- WC-type niobium nitride, under biaxial strain of -1% in the (11-20) plane: PET-OMAD-S (machine-learned potential) minimum optical phonon frequency ω_min at the Γ point (imaginary modes negative) 511.2 cm^-1